Calculated properties

Within DFT (r2SCAN), an Al interstitial in Sc8C3N in R-3m (remark: for that concentration alone) is found to have a binding energy of one added Al atom of -2.04 eV.

Sc2AsS in R-3m was studied in DFT-PBEsol, where its bulk modulus equals 99 GPa.

Within r2SCAN+rVV10, Ge2As2Se5 in P-3m1 is found to have a bulk modulus of 45 GPa.

Within DFT (r2SCAN), a neutral Bi vacancy in silver bismuth tetraiodide (AgBiI4) in Imma (remark: unsure) is found to have a change of the net moment by a vacancy of 0.00 μB.

Within DFT (r2SCAN), the (211) surface of NdPd2Si in Pnma is found to have a surface energy of 1.25 J/m².

Within r2SCAN+rVV10, Sc2MgHf in Pmm2 is found to have a volume of 23.3 Å³ per atom.

Dy3InSe2 in Immm was studied in r2SCAN+rVV10, where its formation energy equals -1.58 eV per atom.

P2S7 in P-1 was studied in r2SCAN+rVV10, where its density equals 2.22 g/cm³, its energy above competing phases equals -11 meV/atom and its cohesive energy equals 3.36 eV/atom.

Within r2SCAN+rVV10, CsAgS3 in C2/c is found to have a magnetic moment of 0.00 μB per atom.

VCoSi in Pnma was studied in DFT (r2SCAN), where its largest atomic moment equals 1.06 μB, its magnetisation equals 0.00 T and its lead of parallel spins over the best other order equals -31 meV per magnetic atom.

Within r2SCAN+rVV10, MnNi3Ge2 in P63/mmc is found to have a largest atomic moment of 3.81 μB, a magnetisation of 0.00 T, a size of the spin polarisation at Fermi level of 0.00 % and a lead of parallel spins over the best other order of -19 meV per magnetic atom.

The (110) face of ZnBeSi2N4 in I-4 was studied in r2SCAN+rVV10 (remark: from the mean of two faces 0.9 eV apart), where its semilocal electron affinity equals 2.67 eV and its semilocal ionisation energy equals 6.66 eV.

Mn13Ge2 in P-1 was studied in r2SCAN+rVV10, where its formation energy equals -0.05 eV per atom.

A neutral Br vacancy in Ho6As5Br in C2/m was studied in DFT (r2SCAN) (remark: 4f moments left out), where its change of the net moment by a vacancy equals 0.00 μB.

ZrVGe in I4/mmm was studied in DFT (r2SCAN), where its largest atomic moment equals 1.31 μB, its magnetisation equals 0.00 T, its size of the spin polarisation at Fermi level equals 0.00 % and its lead of parallel spins over the best other order equals -50 meV per magnetic atom.

Sm2SeS2 in Immm was studied in r2SCAN+rVV10 (remark: 4f moments left out), where its magnetic moment equals 0.00 μB per atom.

HfCuGe in Pnma was studied in DFT (r2SCAN), where its shear modulus equals 77 GPa and its Young's modulus equals 199 GPa.

ZrSbSe in Pnma was studied in DFT (r2SCAN), where its magnetic moment equals 0.00 μB per atom.

ScTi3N in Pmn21 was studied in DFT (r2SCAN), where its bulk modulus equals 114 GPa.

Cs3Ag2F6 in C2/c was studied in HSE06+D3, where its volume equals 20.7 Å³ per atom.

Within DFT (r2SCAN), HeMo54 in P-4m2 (no spin) is found to have a density of 10.13 g/cm³, a cohesive energy of 5.43 eV/atom and a states at Fermi level of 0.579 per eV per atom.

Within DFT (r2SCAN), Hf15PdSi16 in Cm is found to have a density of 9.94 g/cm³, an energy above competing phases of 58 meV/atom, a cohesive energy of 6.23 eV/atom and a states at Fermi level of 0.27 per eV per atom.

Within r2SCAN+rVV10, thortveitite-type Mg2As2O7 in C2/m is found to have a bulk modulus of 120 GPa.

Within DFT (r2SCAN), the (110) face of Ta2Nb2Pd in I4/mmm is found to have a work function of 4.44 eV.

Within derived from the study of a defect (r2SCAN, against HSE06's band edges), and from the study of self-trapping (r2SCAN, with the carrier's self-interaction removed), Rb2LiVO4 in Cmc21 is found to have a cost of replacing a hole by a proton of -1.05 eV.

Pd2Au5Zn in P4mm was studied in DFT (r2SCAN), where its density equals 15.98 g/cm³, its cohesive energy equals 3.52 eV/atom and its states at Fermi level equals 0.28 per eV per atom.

Within RPBE, BaIrGa3 in Imma is found to have an adsorption energy of H by RPBE of -0.262 eV and an adsorption energy of H less that of CO by RPBE of 0.69 eV.

The (100) surface of BaPd2Bi2 in P21/m was studied in DFT (r2SCAN), where its work function equals 3.73 eV.

Within r2SCAN+U, bartelkeite (PbFeGe3O7(OH)2·H2O) is found to have a magnetic moment of 0.00 μB per atom.

MgZnSnO4 in Imma was studied in DFT (r2SCAN), where its depth of the self-trapped hole's level equals 1.70 eV and its hole self-trapping energy equals 0.583 eV.

BeZnSn2As4 in I-4 was studied in DFT (r2SCAN), where its volume equals 23.7 Å³ per atom.

The (01-15) face of Cd2In2O5 in R3m was studied in DFT (r2SCAN), where its surface energy equals 0.98 J/m².